DFT results

At the DFT-PBE level, cadmium manganese selenide (CdMn<sub>3</sub>Se<sub>4</sub>) in No. 156 (+0.8% (0001) biaxial strain) shows an out-of-plane strain ε<sub>⊥</sub> for the (0001) orientation of -0.834 %. At the DFT-PBEsol level, strontium magnesium selenide (SrMgSe<sub>2</sub>) in No. 166 (-0.75% (0001) biaxial strain) shows an out-of-plane strain ε<sub>⊥</sub> for the (0001) orientation of 0.563 %. At the DFT-PBE level, TiFe3O6 in R3 (+2% biaxial strain in the (0001) plane) shows an out-of-plane strain ε<sub>⊥</sub> for the (0001) orientation of -1.904 %. At the DFT-PBE level, Zr<sub>2</sub>AlN MAX phase (-2% (0001) biaxial strain) shows an out-of-plane strain ε<sub>⊥</sub> for the (0001) orientation of 1.532 %. At the DFT-PBEsol level, GeSb2Te4 in R-3m (-2.4% biaxial strain in the (0001) plane) shows an out-of-plane strain ε<sub>⊥</sub> for the (0001) orientation of 3.216 %. According to DFT-PBEsol, ordered Sc<sub>0.6</sub>Al<sub>0.4</sub>N in No. 166 (-1.2% (0001) biaxial strain) has an out-of-plane strain ε<sub>⊥</sub> for the (0001) orientation of 0.470 %. At the DFT-r2SCAN level, ordered Sn<sub>1.5</sub>Ge<sub>0.5</sub>C in No. 186 (-0.75% (0001) biaxial strain) shows an out-of-plane strain ε<sub>⊥</sub> for the (0001) orientation of 0.337 %. According to DFT-PBE, Ti<sub>3</sub>Ta<sub>3</sub>C<sub>4</sub>Si<sub>2</sub> in No. 156 (+1.6% (0001) biaxial strain) has an out-of-plane strain ε<sub>⊥</sub> for the (0001) orientation of -1.364 %.